First-principles data

## AlBN2 (P3m1), -1% uniaxial strain along [11-20]
GW (G0W0@PBE) results
theoretical smallest direct gap: 6.578 eV

## In8Se7S (Pm)
PET-OMAD-S+D3(BJ) (machine-learned potential) results
formation energy: -0.45 eV per atom